Simulation summary

Compound & Case & Functional & Minimum C-Ru distance [angstrom] & Bader charge on the carbon solute [e] & Atomic volume of the C solute (Voronoi) [Å³] \\
\hline
C interstitial solute at the 86° (8 -9 1 5)/(4 -3 -1 -15) asymmetric GB in hcp-Ru & MLIP stability rank 26/84 (rank 1 most stable), solute coverage 0.97 atoms/nm² & r2SCAN & 1.97 & -0.80 & 9.9 \\